{"compound": "4H-silicon carbide", "system": "(Fᵢ + Ti_Si) complex, 4H polytype, charge 0, spin 1/2, on the quasi-cubic site of Si, about Cs symmetry, nucleus: Si with 4 C at 1.81 to 1.96 Å and 1 Ti at 2.58 Å, 2.58 Å from the atom with the most spin", "method": "r²SCAN on HSE06 geometries", "remark": "this charge is never the stable one; rough, as it's sensitive to the k-mesh; the isotropic part lacks core polarization", "²⁹Si isotropic hyperfine coupling constant [MHz]": -2.96, "A_dip(²⁹Si) (A∥ = A_iso + 2A_dip) [MHz]": -1.27}
{"compound": "diamond cubic silicon", "space_group": "No. 227", "system": "(In_Si + C_Si) complex, charge 0, spin 1/2, about Cs symmetry, nucleus: Si with 4 Si at 2.34 to 2.36 Å, 2.34 Å from the atom with the most spin, mean of 2 alike", "method": "DD-PBE0 on HSE06 geometries", "remark": "the cell is far too small for this state; the isotropic part lacks core polarization", "²⁹Si isotropic hyperfine coupling constant [MHz]": -1.44, "A_dip(²⁹Si) (A∥ = A_iso + 2A_dip) [MHz]": -3.49}